First-principles data

TiVCAs (P-6m2); DFT-r2SCAN; electrons per atom (filled shells, As 4s) 1.6; band centre from the Fermi level (filled shells, As 4s) -11.56 eV; electrons per atom (filled shells, As 4p) 3.7; band centre from the Fermi level (filled shells, As 4p) -3.75 eV
triclinic V2MgO4 (#2); r²SCAN+U; mean Bader charge (Mg) 1.76 e; mean Bader charge (V) 1.91 e; mean Bader charge (O) -1.39 e
monoclinic C19H19NS (#4); r²SCAN+rVV10; electron mass (along a) 2.3 m_e; electron mass (normal to the ab plane) 26 m_e
monoclinic BiIn3Te (#11); DFT-HSE06; computed band gap with spin-orbit coupling 0.00 eV
rhombohedral Zn16IrZr2 (#160); DFT-r2SCAN; nearest neighbours (Zn–Zn) 2.47 Å; nearest neighbours (Ir–Zn) 2.63 Å; nearest neighbours (Zr–Ir) 2.82 Å; nearest neighbours (Zr–Zn) 3.00 Å
quadruple perovskite Mn4Cu3CaO12 (#204); r²SCAN+U; other spins edge below the valence band top 0.55 eV; other spins edge above the conduction band bottom 1.37 eV
tetragonal Cs4GeSe4 (#137); r²SCAN+rVV10; formation energy -1.2 eV/atom
orthorhombic CeTe2S (#63); r²SCAN+rVV10; states at Fermi level with spin-orbit coupling 0.24 per eV per atom
orthorhombic Pt4Sc5Ge6 (#71); DFT-r2SCAN; interband ε2 (3 eV) 17; interband ε2 (5 eV) 9.7
monoclinic TiTlCsTe3 (#15); r²SCAN+rVV10; formation energy -0.8 eV/atom
tetragonal GaCu4Pt5 (#123); DFT-r2SCAN; colour CIELAB (L*) 80; colour CIELAB (a*) 3; colour CIELAB (b*) 1; colour CIELAB (C*) 3
triclinic C15H15I2NO4S2 (#2); r²SCAN+rVV10; energy above hull 325 meV/atom; cohesive energy 4.62 eV/atom; density 2.27 g/cm³; formation energy with spin-orbit coupling -0.110 eV/atom
Eu3MnO6 (R-3); DFT-HSE06; computed gap of one spin 4.16 eV
orthorhombic In4Rh2LaCa (#38); DFT-r2SCAN; mean Bader basin volume (Ca) 14.3 Å³; mean Bader basin volume (La) 23.0 Å³; mean Bader basin volume (Rh) 23.8 Å³; mean Bader basin volume (In) 24.2 Å³
LuB2C (Pbam); DFT-r2SCAN; field gradient Vzz (Lu) -8.31 ×10²¹ V/m²; field gradient's asymmetry (Lu) 0.32; quadrupole coupling size (Lu) 701 MHz; highest NQR line (Lu) 149 MHz; field gradient Vzz (C) 0.83 ×10²¹ V/m²; field gradient's asymmetry (C) 0.38
cubic RhRuMnSb (#216); DFT-r2SCAN; states at Fermi level with spin-orbit coupling 0.36 per eV per atom